Formula & Space group & Theory & Result \\
\hline
HfTi2O & Cmmm & DFT-r2SCAN & lowest zone-centre optic mode frequency (negative when imaginary) 155.8 1/cm; electron-phonon coupling parameter 0.300; electron mean free path at 300 K 6.920 nm \\
L12 VPd₃ & - & optB88-vdW & lowest zone-centre optic mode frequency (negative when imaginary) 128.8 1/cm \\